Computed values

| formula | space group | case | measured | method | remark | result |
|---|---|---|---|---|---|---|
| NiRh₄La₂As₃ | C222, no. 21 | - | - | PBEsol | doubtful: it relaxed to a cell whose proportions differ from the given one's by over 8% | density of electronic states g(E) within roughly 0.4 eV on either side of the Fermi level 0.803 states/eV per atom; electron spin polarization in an energy window around E_F -4.95 %; largest atomic spin magnetic moment 0.220 Bohr magnetons |
| CoMnNbHf | F-43m, no. 216 | neutral manganese vacancy (V_Mn), periodic cell with 32 atoms | - | PBEsol | - | density of electronic states g(E) within roughly 0.4 eV on either side of the Fermi level 0.785 states/eV per atom; electron spin polarization in an energy window around E_F 22.11 %; total spin moment m_s of the cell 7.114 Bohr magnetons; largest atomic spin magnetic moment 1.096 Bohr magnetons |
| SnPd₄Ba₂Sb₃ | C222, no. 21 | - | - | PBEsol | - | density of electronic states g(E) within roughly 0.4 eV on either side of the Fermi level 0.518 states/eV per atom |
| LaIr3Zn2 | P6/mmm | neutral B interstitial, 36-atom cell | - | HISS | - | density of electronic states g(E) within roughly 0.4 eV on either side of the Fermi level 0.393 states/eV per atom |
| RbAmCO5 | P63/mmc | - | - | HSE06 | doubtful | density of electronic states g(E) within roughly 0.4 eV on either side of the Fermi level 0.000 states/eV per atom |
| ordered Sn₀.₅Ge₂.₅C | P1, no. 1 | - | - | MVS | - | density of electronic states g(E) within roughly 0.4 eV on either side of the Fermi level 0.024 states/eV per atom |
| CoFe₄B₂Si | Fmmm, no. 69 | - | - | r²SCAN | - | density of electronic states g(E) within roughly 0.4 eV on either side of the Fermi level 0.743 states/eV per atom; electron spin polarization in an energy window around E_F -55.80 %; largest atomic spin magnetic moment 2.324 Bohr magnetons |
| PtRh₂Cr | P4/mmm, no. 123 | palladium atom occupying a rhodium lattice site (Pd_Rh), sublattice concentration 1/16 | - | r²SCAN | - | density of electronic states g(E) within roughly 0.4 eV on either side of the Fermi level 1.065 states/eV per atom; electron spin polarization in an energy window around E_F 32.63 %; total spin moment m_s of the cell 16.54 Bohr magnetons; largest atomic spin magnetic moment 2.922 Bohr magnetons |
| B2 PdMn | - | - | PdMn (CuAuI type, P4/mmm): ordered moment = 4.4 μB (for Mn, 298 K, neutron diffraction) | LDA | - | density of electronic states g(E) within roughly 0.4 eV on either side of the Fermi level 0.721 states/eV per atom; largest atomic spin magnetic moment 3.716 Bohr magnetons |
| Sn₃La₄ | I-43d, no. 220 | neutral carbon interstitial (Cᵢ), periodic cell with 28 atoms | - | r2SCAN+SOC | doubtful: the average over energy may be far from the value at the Fermi level itself, and can even change the other way | density of electronic states g(E) within roughly 0.4 eV on either side of the Fermi level 0.461 states/eV per atom |
| AlCo₂Mn | P4/mmm, no. 123 | - | - | HSEsol | - | density of electronic states g(E) within roughly 0.4 eV on either side of the Fermi level 0.550 states/eV per atom; electron spin polarization in an energy window around E_F -33.61 %; largest atomic spin magnetic moment 3.548 Bohr magnetons |
| In₂NiPd₉ | P4/mmm, no. 123 | silver atom occupying a palladium lattice site (Ag_Pd) (site 3 of 4), sublattice concentration 1/18 | - | r²SCAN | - | density of electronic states g(E) within roughly 0.4 eV on either side of the Fermi level 0.787 states/eV per atom |
| MoZrSi | Pnma, no. 62 | tungsten atom occupying a molybdenum lattice site (W_Mo), 25% W-doped | - | PBEsol | - | density of electronic states g(E) within roughly 0.4 eV on either side of the Fermi level 0.458 states/eV per atom |
| ScIn2Te4 | C2/m | - | - | r2SCAN+D3(BJ) | - | density of electronic states g(E) within roughly 0.4 eV on either side of the Fermi level 0.440 states/eV per atom |
| In₄GeS₃ | I4/mmm, no. 139 | neutral indium vacancy (V_In) (next to 1 Ge and 5 S), periodic cell with 32 atoms | - | LDA | - | density of electronic states g(E) within roughly 0.4 eV on either side of the Fermi level 0.234 states/eV per atom |
| IrWNb₆ | Amm2, no. 38 | vanadium atom occupying a niobium lattice site (site 1 of 4), sublattice concentration 1/24 | - | HSE06 | - | density of electronic states g(E) within roughly 0.4 eV on either side of the Fermi level 0.587 states/eV per atom |
| Sr2Au3Zn4Al | C222 | Hg substituting for Au (5-fold site), 1 in 9 | - | N12 | - | density of electronic states g(E) within roughly 0.4 eV on either side of the Fermi level 0.442 states/eV per atom |
| Cu₂₁Ir₂Ag | P2/m, no. 10 | - | - | r²SCAN | - | density of electronic states g(E) within roughly 0.4 eV on either side of the Fermi level 0.431 states/eV per atom; ΔE_mix vs. Pmmm AgCu₇ and Pmmm IrCu₇ 8.493 meV atom⁻¹ |
| Pd₅La₂Ge₂ | P4/mmm, no. 123 | neutral palladium-on-germanium antisite (Pd_Ge), periodic cell with 36 atoms | - | HSE06 | - | density of electronic states g(E) within roughly 0.4 eV on either side of the Fermi level 0.335 states/eV per atom |
| Sn₃Te | P4/mmm, no. 123 | sulfur atom occupying a tellurium lattice site (S_Te), sublattice concentration 1/8 | - | r2SCAN+D3(BJ) | - | density of electronic states g(E) within roughly 0.4 eV on either side of the Fermi level 0.393 states/eV per atom |
| Sn₅Sr₃ | Cmcm, no. 63 | - | - | HSE06 | - | density of electronic states g(E) within roughly 0.4 eV on either side of the Fermi level 0.349 states/eV per atom |
| Al₂Y₃ | P4/mbm, no. 127 | neutral aluminum-on-yttrium antisite (Al_Y) (4-fold site), periodic cell with 30 atoms | - | PBEsol | - | density of electronic states g(E) within roughly 0.4 eV on either side of the Fermi level 1.066 states/eV per atom |
| Ni₄Pd₃Ge₄ | Imm2, no. 44 | aluminum atom occupying a germanium lattice site (Al_Ge) (9-fold site), sublattice concentration 1/12 | - | PBEsol | - | density of electronic states g(E) within roughly 0.4 eV on either side of the Fermi level 0.448 states/eV per atom |
| AlGa₄Pt₃La₂ | P-4m2, no. 115 | barium atom occupying a lanthanum lattice site (Ba_La), sublattice concentration 1/8 | - | r²SCAN | - | density of electronic states g(E) within roughly 0.4 eV on either side of the Fermi level 0.532 states/eV per atom |
| Hf3Ti7Ga3Sb3 | P-62m | - | - | r2SCAN+SOC | - | density of electronic states g(E) within roughly 0.4 eV on either side of the Fermi level 0.687 states/eV per atom |
| BiSn₅Mg₆ | C2/m, no. 12 | - | - | BEEF-vdW | - | density of electronic states g(E) within roughly 0.4 eV on either side of the Fermi level 0.422 states/eV per atom |
| C11b AlCr₂ | I4/mmm, no. 139 | vanadium atom occupying a chromium lattice site, sublattice concentration 1/18 | - | SCAN+rVV10 | - | density of electronic states g(E) within roughly 0.4 eV on either side of the Fermi level 0.705 states/eV per atom |
| TiMoAl6 | P4/mmm | Hg substituting for Al (next to 8 Al and 4 Ti), 1 in 24 | - | LDA | - | density of electronic states g(E) within roughly 0.4 eV on either side of the Fermi level 0.402 states/eV per atom |
| GaHf₂N | R3m, no. 160 | neutral gallium-on-hafnium antisite (Ga_Hf) (site 1 of 2), periodic cell with 28 atoms | - | HSE06 | - | density of electronic states g(E) within roughly 0.4 eV on either side of the Fermi level 0.280 states/eV per atom |
| Ta3Co6AsP5 | P31c | far pair | - | optB88-vdW | - | density of electronic states g(E) within roughly 0.4 eV on either side of the Fermi level 0.601 states/eV per atom |
| AlB2-type YB2 | P6/mmm | - | - | HISS | - | density of electronic states g(E) within roughly 0.4 eV on either side of the Fermi level 0.224 states/eV per atom |
| TiW₂HfSi₄ | Pm, no. 6 | molybdenum atom occupying a titanium lattice site (Mo_Ti), sublattice concentration 1/4 | - | PBEsol | - | density of electronic states g(E) within roughly 0.4 eV on either side of the Fermi level 0.465 states/eV per atom |